At the PET-OMat-S (machine-learned potential) level, a (001) slab of rocksalt lead selenide [Fm-3m, cubic] (film 12.2 angstroms in thickness) shows a surface energy of 0.13 J/m².
According to PET-OMat-S (machine-learned potential), the (010) surface of Hf2Zr3N5 [Immm] (9.1 Å film) has a surface energy of 1.15 J/m².
At the PBE+D3(BJ) level, the (10-10) surface of wurtzite CdSe [P63mc] (3.7 Å film) shows a surface energy of 0.36 J/m².
At the MEAM (force field) level, the (10-10) surface of wurtzite AlN [P63mc] (10.8 Å film) shows a surface energy of 1.61 J/m².
At the PBEsol level, a (11-20) slab of intermetallic Sc4CdPb [P-6m2, hexagonal] (film 7.5 angstroms in thickness) shows a surface energy of 1.18 J/m².
According to MACE-MPA-0 (machine-learned potential), the (100) surface of MgGeO3 [C2/m] (11.6 Å film) has a surface energy of 0.68 J/m².
At the revPBE level, the (100) surface of FeNbO4 [Cmmm] (13.0 Å film) (remark: not the ground state; doubtful: it includes the strain energy of another functional's geometry) shows a surface energy of 0.81 J/m².
According to PBEsol, the (010) surface of WP2 [Cmc21] (22.3 Å film) has a surface energy of 1.70 J/m².
According to PBEsol, a (11-20) slab of hafnium molybdenum nitride (HfMoN2) [P-6m2, hexagonal] (film 9.0 angstroms in thickness) has a surface energy of 1.51 J/m².
At the PBE level, a (110) slab of beryllium zinc oxide (BeZnO2) [I-42d, tetragonal] (film 6.1 angstroms in thickness) shows a surface energy of 1.02 J/m².
At the r²SCAN level, the (010) surface of InAl2AsBi2 [Cm] (8.9 Å film) shows a surface energy of 0.44 J/m².
At the PBEsol level, a (110) slab of intermetallic AlFe [Pm-3m, cubic] (film 4.0 angstroms in thickness) shows a surface energy of 2.02 J/m².